Computed values

dimerized Si(100)-(2×1) with one terminal Si-Cl bond per dimer atom, etch step (*Si)2(*SiCl)SiCl + CF2(g) → (*Si)2SiCl-CF2-*SiCl (CF2 inserting into the Si-Si dimer bond), lateral cell size: 1.18 nm² / r2SCAN+rVV10 (remark: not checked against measurements) / adsorption energy before reaction (negative if bound) -0.13 eV / reaction energy (from the separated reactants to the product) -2.30 eV
α-cristobalite SiO2(101) with 4.9 single silanols per nm², reaction O-H* + AlMe2Cl → O-AlMeCl* + CH4 (first ligand exchange), 1.63 nm² cell / r2SCAN+rVV10 (remark: not checked against measurements) / adsorption energy before reaction (negative if bound) -1.44 eV / reaction energy (from the separated reactants to the separated products) -2.84 eV / reaction energy (from the separated reactants to the adsorbed products, before desorption) -3.00 eV / desorption energy of the gaseous product 0.16 eV
clean Si(001)-2×1, reaction SiHCl3(g) → SiCl3* + H* (dissociative adsorption; SiCl3 goes to the Ge atom and H to the Si atom) at the two atoms of one dimer (bare Si and bare Ge), 2.36 nm² cell / r2SCAN+rVV10 (remark: not checked against measurements) / adsorption energy before reaction (negative if bound) -0.41 eV / reaction energy (from the separated reactants to the product) -2.17 eV
β-Si3N4(0001) surface with 6.0 NH2/nm² and 6.0 NH/nm², reaction N-SiCl3* + H → N-SiCl2* + HCl (ligand's removal by a hydrogen atom; following N-H* + SiCl4 → N-SiCl3* + HCl; the grafted Si is bonded to one NH of the surface), 1.50 nm² simulation cell / ωB97M-V//r2SCAN+rVV10 with a CCSD(T) cluster correction (remark: not checked against measurements) / adsorption energy before reaction (negative if bound) 0.02 eV / reaction energy (from the separated reactants to the separated products) 0.31 eV / reaction energy (from the separated reactants to the adsorbed products, before desorption) 0.17 eV / desorption energy of the gaseous product 0.14 eV